DFT results

r²SCAN run on Cu (copper) [Fm3̄m], ordered substitutional alloy with Zr occupying 1/16 of the Cu sites, neutral Cu15Zr cell of symmetry Fmmm (remark: good to about 1 Å³) finished: (V_alloy − V_host) per Zr atom = 11.7 Å³